DFT results

Q: What does r²SCAN+rVV10 give for PbScO₂F (Cmcm, #63)?
A: The average volume per atom is 13.8 Å³/atom.

Q: What does an optimally tuned hybrid give for lithium beryllium phosphate (R3, #146)?
A: The theoretical band gap is 10.46 eV.

Task: estimate the PBE result for barium diiodide (Pnma, #62).
Answer: crystal density 3.64 g cm⁻³, E_compound − E_competing phases 28 meV/atom and cohesive energy 3.30 eV per atom
Experimentally, BaI2 (C23, Pnma) has a density of 5.15 g/cm³.

Task: estimate the r²SCAN result for MgIr₃Pt₂Zn₄ (P4/mmm, #123).
Answer: modulus of elasticity in shear 84 GPa and tensile modulus 220 GPa

Q: What does HSE06 give for CsBiHf₂O₆ (Pmm2, #25)?
A: The theoretical band gap is 4.82 eV.

Task: estimate the DD-r²SCANH with spin-orbit coupling result for Lu₂NbO₅(OH) (Pc, #7).
Answer: theoretical band gap 5.73 eV

Q: What does PBEsol give for LiCaRhSn (F-43m)?
A: The average volume per atom is 18.2 Å³/atom.

Q: What does r²SCAN give for RbKBa₂F₆ (P2₁/m, #11)?
A: The theoretical lowest direct bandgap is 6.89 eV.

Task: estimate the r²SCAN+rVV10 result for alumina trihydrate (P31m, #157).
Answer: total magnetic moment per atom 0.00 μB per atom

Task: estimate the r²SCAN result for Sr₂CoFeO₆ (P4/mmm, #123).
Answer: average volume per atom 11.1 Å³/atom

Task: estimate the r²SCAN+U result for Li₃Cr₂O₅ (P1, #1).
Answer: E_compound − E_competing phases 27 meV/atom

Q: What does r²SCAN+U+rVV10 give for VReCl6 (P-1)?
A: The crystal density is 4.15 g cm⁻³.

Q: What does r²SCAN+rVV10 give for SrYb2I6 (P-62m)?
A: The average volume per atom is 35.3 Å³/atom.

Task: estimate the r²SCAN result for TlRaCl3 (Pnma).
Answer: total magnetic moment per atom 0.00 μB per atom

Q: What does r²SCAN+U give for Ac2CrMoO6 (P21/c)?
A: The largest site-resolved magnetic moment is 2.37 μB, the μ_0M_s is 0.00 T and the energy gain of the FM state over the most stable alternative spin configuration is -97 meV per magnetic atom.

Q: What does r²SCAN give for Gd₂Pt (Pnma, #62)?
A: The largest site-resolved magnetic moment is 7.19 μB, the μ_0M_s is 2.30 T, the absolute spin polarisation at the Fermi level is 15 % and the energy gain of the FM state over the most stable alternative spin configuration is 5 meV per magnetic atom.